Calculated properties

Sr3Ta2O8 in C2/c, (22-1) surface by DFT-r2SCAN → surface energy 0.65 J/m²
Ca$_2$AgZn$_3$(001) slab in No. 8 by DFT-r2SCAN → surface energy 0.67 J/m²
Ag$_2$CdGeS$_4$(100) slab in No. 7 by r²SCAN+rVV10 → surface energy 0.54 J/m²
La3Pt4Ga7 in C2/m, (112) surface by r²SCAN+rVV10 → surface energy 1.20 J/m²
D022 niobium trialuminide(001) slab in No. 139 by r²SCAN+rVV10 → surface energy 2.46 J/m²
Sc$_4$Te$_2$Se$_3$(31-2) slab in No. 12 by DFT-r2SCAN → surface energy 0.40 J/m²
Zr4Ir2N in Fd-3m, (210) surface by DFT-r2SCAN → surface energy 2.19 J/m²
Rb$_2$TeSe$_4$(100) slab in No. 12 by r²SCAN+rVV10 → surface energy 0.31 J/m²
MgHg$_3$Te$_4$(001) slab in No. 121 by r²SCAN+rVV10 (remark: may be polar) → surface energy 1.05 J/m²
Ba$_8$Zn$_{15}$BeO$_{24}$(101) slab in No. 42 by DFT-r2SCAN (remark: may be polar) → surface energy 0.89 J/m²
GdK3Br6 in C2, (22-1)-oriented surface by r²SCAN+rVV10 → surface energy 0.22 J/m²
Ca2ScO3 in Immm, (103) surface by r²SCAN+rVV10 → surface energy 0.91 J/m²
Zr2SiN in P63/mmc, (10-10) surface by DFT-r2SCAN → surface energy 1.45 J/m²
Na$_3$VO$_4$ (trisodium vanadate) in No. 31, (230) face by DFT-r2SCAN → surface energy 0.43 J/m²
Pb$_2$ZrTiO$_6$ (PZT 50/50) in No. 99, (110) face by r²SCAN+rVV10 → surface energy 1.16 J/m²
BeZnSi$_2$As$_4$(101) slab in No. 82 by DFT-r2SCAN → surface energy 0.99 J/m²